{"formula": "alpha-quartz GeO₂", "case": "interstitial zinc atom (Znᵢ)", "xc": "r2SCAN with HSE06 band edges", "remark": "a lower state may be missing; the host's gap may be too narrow; the carriers probably lie mostly on the host's atoms", "transition level ε(2+/0) measured from the VBM [eV]": 4.06, "transition level ε(2+/0) measured down from the CBM [eV]": 1.43}
{"formula": "monoclinic HfO₂", "sg": "P2₁/c", "case": "arsenic atom occupying an oxygen lattice site (As_O), O site with Hf coordination number 3 and average bond distance 2.08 Å, supercell moment 0 μB for charge +7, 1 μB for charge +6", "xc": "DD-r2SCAN", "remark": "it has rearranged away from the named sites; one charge is never the lowest (negative U); an unsure charge correction", "transition level ε(7+/6+) measured from the VBM [eV]": 2.57, "transition level ε(7+/6+) measured down from the CBM [eV]": 4.01}
{"formula": "W adatom on free-standing monolayer 2H-WSe₂", "xc": "HSE06", "remark": "the same atoms are lower as another defect; such values missed their lab check", "transition level ε(0/1-) measured from the VBM [eV]": 1.58, "transition level ε(0/1-) measured down from the CBM [eV]": 0.50, "absolute (0/-1) transition level (vacuum level = 0) [eV]": -3.89, "transition level ε(1-/2-) measured from the VBM [eV]": 2.26, "transition level ε(1-/2-) measured down from the CBM [eV]": -0.18, "absolute (-1/-2) transition level (vacuum level = 0) [eV]": -3.22}
{"formula": "monoclinic ZrO₂", "case": "silver atom occupying a zirconium lattice site (Ag_Zr)", "xc": "HSE06", "remark": "less sure for a partly filled d or f shell; a charge may not be stable; the host's gap may be too narrow", "transition level ε(1+/0) measured from the VBM [eV]": 0.69, "transition level ε(1+/0) measured down from the CBM [eV]": 4.58, "transition level ε(0/1-) measured from the VBM [eV]": 0.81, "transition level ε(0/1-) measured down from the CBM [eV]": 4.46}